Computed values

Task: estimate the MACE-MPA-0 (machine-learned potential) result for Sn_Zr in N3 Ti2 Zr1 (space group P-3m1) (site fraction 1/4).
Answer: substitution energy 5.85 eV

Task: estimate the DFT (PBE) result for neutral H_i in Ag2 Al3 Cu1 (space group P3m1) (24 atoms per supercell).
Answer: maximum displacement of a host atom from its unrelaxed position 0.045 Å